Compound, Case, Functional, Remark, Result
the reaction Ru(CH2C(CH)CH2)(CO)3* → Ru(CO)3* + CH2C(CH)CH2* on Ru(0001), -, harmonic transition-state theory on r²SCAN+rVV10//rev-vdW-DF2, "the same calculation in rev-vdW-DF2 missed its lab check on barriers; only an estimate, as no saddle converged", "log10 of the backward rate constant in s⁻¹ (300 °C, per site at unit coverages) 7.7"
*SiI2N(C(CH3)(NCH3))(CH3) dissociation to *Me-amd + *SiI2 on the Ni termination of δ-Ni2Si(100) (unit cell with b < a < c), "Me-amd: N,N'-dimethylacetamidinate", harmonic transition-state theory on r²SCAN+rVV10//rev-vdW-DF2, "the same calculation in rev-vdW-DF2 missed its lab check on barriers; a bond is so stretched that an adsorbate may be little more than its pieces; the barrier may be too low, as DFT didn't follow the whole path", "log10 of the backward rate constant in s⁻¹ (300 °C, per site at unit coverages) 5.8"
BN(CH3)2* → N(CH3)2* + B* on Mo(111), -, harmonic transition-state theory on RPBE//rev-vdW-DF2, a lower minimum than the products' lies just after the saddle, "log10 of the backward rate constant in s⁻¹ (300 °C, per site at unit coverages) 6.3"
fragmentation of surface-bound Mo(NH2)(HF)F3 into surface-bound Mo(NH2)F3 and HF on the (001) face of beta-Mo2N terminated by molybdenum and nitrogen, -, harmonic transition-state theory on r²SCAN+rVV10//rev-vdW-DF2, the same calculation in rev-vdW-DF2 missed its lab check on barriers; may include the slab's own magnetism; a lower minimum than the products' lies just after the saddle, "log10 of the backward rate constant in s⁻¹ (300 °C, per site at unit coverages) 9.9"
reaction SiH3SiHSiH3* → SiH3SiH* + SiH3* on Si/Ti-terminated C54-TiSi2(131) (axes a < b < c), -, harmonic transition-state theory on optB88-vdW//rev-vdW-DF2, "the same calculation in rev-vdW-DF2 missed its lab check on barriers; an adsorbate has partly split; the saddle has no imaginary mode on a rigid slab; the barrier may be too low, as DFT didn't follow the whole path", "log10 of the backward rate constant in s⁻¹ (300 °C, per site at unit coverages) 5.6"
reaction CuH* + H* → Cu* + H2* on Al-terminated θ-CuAl2(001), -, harmonic transition-state theory on r²SCAN+rVV10//rev-vdW-DF2, "the same calculation in rev-vdW-DF2 missed its lab check on barriers; the surface itself rearranges; the saddle is only one stage's, and another may be higher; DFT didn't follow the whole path", "log10 of the backward rate constant in s⁻¹ (300 °C, per site at unit coverages) 8.3"
surface reaction SiH2F(a) → SiH2(a) + F(a) on the Si termination of hexagonal MoSi2(10-11), -, harmonic transition-state theory on RPBE//rev-vdW-DF2, the surface itself rearranges; further bonds break past the saddle, "log10 of the backward rate constant in s⁻¹ (300 °C, per site at unit coverages) 8.7"
surface reaction HCOOH_ads → CHOH_ads + O_ads on Rh(111) with 6.0 × 10¹⁴ cm⁻² of preadsorbed Cl, surface cell area 1.01 nm², harmonic transition-state theory on RPBE//rev-vdW-DF2, -, "log10 of the backward rate constant in s⁻¹ (300 °C, per site at unit coverages) 5.3; log10 of the reaction probability per collision from the gas (300 °C, if the layer doesn't block it) -21.5"